First-principles data

Crystal & System & Method & Remark & Result \\
\hline
phosphorus substituted on the Al sublattice at the symmetric (101)[010] tilt grain boundary in θ-CuAl$_{2}$ & 1.08 solutes per nm² of boundary & r2SCAN meta-GGA & not checked against measurements; a lower structure of the clean boundary exists & lowest segregation energy relative to the same kind of site in bulk CuAl$_{2}$ (negative if bound) -0.25 eV \\
amorphous SiO$_{2}$ with 4.1 OH/nm² & reaction O-H* + HfCpCl3 → O-Hf(C5H5)Cl2* + HCl (HfCpCl3 = trichloro(cyclopentadienyl)hafnium), 10 Pa gas pressure, 1.45 nm² cell & transition-state theory on rev-vdW-DF2//r²SCAN+rVV10 & this method missed its lab check on sticking probabilities; a lower path may exist; one patch of a glass that a learned potential made; the slab has a lower form & Arrhenius E$_{a}$ of the reaction from the adsorbed state at 250 °C 0.38 eV; decadic logarithm of the rate coefficient in s⁻¹ for reaction out of the adsorbed state at 250 °C 9.0; log k$_{b}$ (base 10, backward reaction, s⁻¹) at 250 °C 7.8; decadic logarithm of the reaction probability per incident molecule at 250 °C -3.1 \\
electron-impact fragmentation of RuO$_{3}$F gas into the cation RuO$_{3}$⁺ and the atomic anion F⁻ & - & B2GP-PLYP-D3(BJ)//ωB97X-D3(BJ) & not checked against measurements; the double hybrid and the other functionals disagree; spin-contaminated & thermochemical onset at 0 K 11.97 eV \\
silicon-doped InAs (F-43m) with a dopant concentration of 6.6×10²⁰ atoms/cm³ (3.7% of the indium replaced) & periodic doping, neutral charge state, lattice vectors held at pristine r2SCAN+rVV10 values, SOC off & r2SCAN meta-GGA & not checked against measurements & E$_{F}$ − E$_{C}$ (rigid-band approximation, undoped host at the same electron concentration) 1.344 eV; Fermi-level density of states N(E$_{F}$) for the same number of electrons in rigid host bands 3.5e+21 per eV per cm³ \\